[HSE06] Ba4Sr4Y4Al3SiO17N2F (space group Cm, monoclinic): computed band gap = 3.75 eV
[HSEsol] TlIn18Sb5S36 (space group Pm, monoclinic): computed band gap = 1.98 eV
[HSE06] brannerite-type MgV2O6: computed band gap = 4.16 eV
[HSE06] Al2GeTe (space group I-42d, tetragonal): computed band gap = 1.64 eV
[HSE06] SrHfSiO5 (space group C2/c, monoclinic): computed band gap = 6.52 eV
[HSE06] Rb8CrMo7Sb8O48 (space group Cm, monoclinic): computed band gap = 2.55 eV
[r²SCAN] WTcIr2 (space group Cmcm, orthorhombic): computed band gap = 0.00 eV
[HSE06] ThZnAsN (space group P4/nmm, tetragonal): computed band gap = 1.05 eV
[r²SCAN] SrNdCu4 (space group C2/m, monoclinic) (remark: 4f levels left out): computed band gap = 0.00 eV
[r²SCAN] Mo14Al11B14 (space group Cmmm): computed band gap = 0.00 eV
[HSE06] KCuZrTeSe2 (space group Pnma, orthorhombic): computed band gap = 0.58 eV
[DD-r2SCANH with spin-orbit coupling] BiBO3 (space group P213, cubic): computed band gap = 6.80 eV
[HSE06] Ac2MgSiO6 (space group Fm-3m, cubic): computed band gap = 5.56 eV
[r²SCAN] Ag8MgAl7O16 (space group C2/m): computed band gap = 0.00 eV
[HSE06] Bi2WO6 (space group P2/c, monoclinic): computed band gap = 3.60 eV
[r²SCAN] ZrTi2N3 (space group P3112): computed band gap = 0.00 eV
[G0W0 with spin-orbit coupling] CdSnI4 (space group P-3m1, trigonal): computed band gap = 2.72 eV
[HSE06] RaBa(O2)2 (space group C2/m, monoclinic): computed band gap = 3.97 eV
[r2SCANh] Zn4Be3H4Te5 (space group P1, triclinic): computed band gap = 2.82 eV
[HSE06] Ba2SrUO6 (space group P21/c, monoclinic): computed band gap = 4.24 eV
[HSE06] BiSbO3 (space group P21212): computed band gap = 3.05 eV
[HSE06] Li4NiSn4O12 (space group P21, monoclinic): computed band gap = 2.39 eV
[HSE06] Tb3SbSe3 (space group I4132, cubic) (remark: 4f levels left out): computed band gap = 0.75 eV
[r²SCAN] Ca3HfSnO7 (space group Pmc21): computed band gap = 3.47 eV